First-principles data

formula & symmetry & system & theory & remark & result \\
\hline
aqueous-phase Si–O bond scission by H$_{3}$PO$_{4}$ + H$_{3}$O⁺ in the SiO$_{2}$ model cluster Si(OH)$_{2}$F-OSi(OH)$_{3}$ & - & microsolvated by 3 additional H2O, c(preassociated etchant) = 1 mol/L, associative path & ωB97M-V/SMD//B3LYP-D4 & this method missed its lab check & gas-phase electronic energy component of the Gibbs free energy of activation at 25 °C -27.3 kJ/mol; continuum solvation correction ΔΔG_solv to the free-energy barrier at 25 °C 5.7 kJ/mol; ZPE correction to the activation free energy at 25 °C 16.3 kJ/mol; thermal enthalpy contribution to ΔG‡ at 25 °C -7.9 kJ/mol \\
ligand-exchange pathway from WF$_{6}$ + In(CH$_{3}$)$_{3}$ to W(CH$_{3}$)F$_{5}$ + In(CH$_{3}$)$_{2}$F in the gas phase & - & - & transition-state theory with Eckart tunneling on PBE0-D3(BJ)//ωB97X-D3(BJ) (ωB97X-V for some structures) & not checked against measurements & decadic logarithm of the reaction rate constant in cm³ per molecule per second at 100 °C in the high-pressure limit -23.4; decadic logarithm of the reaction rate constant in cm³ per molecule per second at 200 °C in the high-pressure limit -21.7; decadic logarithm of the reaction rate constant in cm³ per molecule per second at 300 °C in the high-pressure limit -20.6; decadic logarithm of the reaction rate constant in cm³ per molecule per second at 400 °C in the high-pressure limit -19.8 \\
α-Al$_{2}$O$_{3}$(1$\bar{1}$02) (hydroxylated, terminal OH: 4.1 nm⁻², bridging OH: 4.1 nm⁻²) & - & band of the O-H stretch of OH bonded to three Al (one mode per cell) at the reacting site after the step O-H* + HfCl4 → O-HfCl3* + HCl, 1.2 nm² supercell & r²SCAN+rVV10 & the product may have lower forms & average length of the stretching bonds 0.964 Å; interatomic force constant along the bond axis, from the Cartesian Hessian 47.9 eV/Å² \\
monoclinic HfO2 & P21/c & In on Hf's site next to interstitial Cu, charge 0, atom: Cu with 5 O at 1.98 to 2.32 Å, 1 In at 2.46 Å and 2 Hf at 2.66 to 2.80 Å, part of the defect & r²SCAN ΔSCF & such values missed their lab check, which had only other elements & Cu 2p core-level shift with respect to Cu_Hf in the -3 charge state 2.57 eV; initial-state term of ΔE$_{B}$(Cu 2p) (reference: Cu on the Hf site, defect charge -3) 2.71 eV; final-state contribution to the Cu 2p core-level shift relative to Cu on the Hf site in charge state -3 -0.14 eV \\